SrIn4Bi2 (C2/m), on the lattice of BaIn4Bi2 by HSEsol+SOC -> calculated band gap E_g 0.00 eV
wurtzite cadmium selenide, -1% biaxial strain in the (0001) plane by r2SCAN0 -> calculated band gap E_g 2.60 eV [observed: unstrained CdSe (P63mc): band gap 1.7 eV (300 K)]
YCd2PO6 (R-3) by DD-RSH-CAM -> calculated band gap E_g 4.85 eV
ordered Ba0.8Ca0.2O (I4/m) by HSE06 -> calculated band gap E_g 3.52 eV
Sc4NO3 (Pm-3m) by HSE06 -> calculated band gap E_g 0.00 eV
AlIn2BNP3 (Cm) by r²SCAN -> calculated band gap E_g 0.00 eV
low-pressure magnesium boron nitride by vdW-DF2 -> calculated band gap E_g 1.59 eV
In2Ga2AsSbP2 (Pm) by vdW-DF-cx -> calculated band gap E_g 0.00 eV
scandium oxysulfide (P-3m1) by HSE06 -> calculated band gap E_g 3.21 eV
LuAu2In2 (I4/mmm) by HSE12 -> calculated band gap E_g 0.00 eV
Sc3RhIn2 (P4/mmm) by PBEsol+DMFT -> calculated band gap E_g 0.00 eV
In3Al2NAs4 (R3m), on the lattice of In3Al2NP4 by HISS+SOC -> calculated band gap E_g 0.00 eV